Q: What does PBE+D3(BJ) give for a sheet of BiSbS3 (space group Cm, #8) (1 monolayer)?
A: The calculated minimum vertical band gap is 1.469 eV.